DFT results

crystal & system & functional & spin density integrated over the atom's Voronoi cell [electrons] & local s-channel spin population (PAW-sphere projection) [electrons] & p contribution to the site's PAW-sphere spin magnetisation [electrons] & atomic d spin population ρ_d (PAW sphere) [electrons] \\
\hline
3C-SiC & carbon divacancy (V_C–V_C), 3C polytype, charge +1, spin 1/2, about Cs symmetry, nucleus: Si with 3 C at 1.87 to 1.91 Å and 1 Si at 2.63 Å, with the most spin, mean of 2 alike & hybrid DFT (HSE06) & 0.229 & 0.025 & 0.087 & 0.007 \\